First-principles data

* amorphous indium gallium zinc oxide with an atomic ratio of In:Ga:Zn = 3:1:1, Ga atom (bonded to 4 O; 3.51 Å from the defect) at interstitial H (charge -1; as a hydroxyl; nearest metals Zn at 2.3 Å, In at 2.4 Å, In at 2.5 Å, In at 3.0 Å and In at 3.2 Å): r2SCAN meta-GGA (remark: not checked against measurements; a learned potential made the glass; it may ionize in a larger cell; metals trap two of the electrons, and in HSE06 such forms are almost never as stable as charge +1; without the cell's charged background, about 0.2 eV higher per unit of positive charge; with the core hole its sign may differ) Ga 1s XPS binding energy shift (initial-state approximation) referenced to the mean of all Ga sites in the defect-free film 0.12 eV, change in the atom's initial-state Ga 1s binding energy on introducing the defect -0.06 eV
* HF/HCl attack on the Si–N bond of Si(OSiH₃)(NH₂)₂–NHSiH₃ (SiON cluster model) in water, 3 further explicit waters, etchant at 1 mol/L, its parts already together, associative path: ωB97M-V/SMD//B3LYP-D4 (remark: this method missed its lab check; probably overstates the barrier, as another protonated group would leave first; ωB97M-V's Si-N barriers are far below those from measured etch rates) gas-phase ΔEel part of the activation Gibbs energy at 25 °C 49.0 kJ/mol, continuum solvation term of the activation Gibbs energy ΔG‡ at 25 °C -17.0 kJ/mol, zero-point correction to the Gibbs free energy barrier at 25 °C -6.9 kJ/mol, thermal contribution to the activation enthalpy (excluding zero-point energy) at 25 °C -6.4 kJ/mol, entropic contribution (−TΔS‡) to the Gibbs free energy of activation at 25 °C 14.6 kJ/mol